formula	case	theory	remark	initial-state O 1s binding-energy shift (relative to its element's mean in the defect-free film) [eV]	initial-state O 1s binding-energy shift (relative to the same atom without the defect) [eV]
am-InGaZnO4	O atom (bonded to 3 In; 3.45 Å from the defect) at an O vacancy (charge 0; the missing O was bonded to 3 In and 1 Zn; nearest metals Zn at 1.6 Å, In at 1.6 Å, In at 2.3 Å, In at 2.5 Å and Ga at 3.6 Å)	DFT (r2SCAN)	not checked against measurements; a learned potential made the glass; with the core hole its sign may differ	-0.31	0.12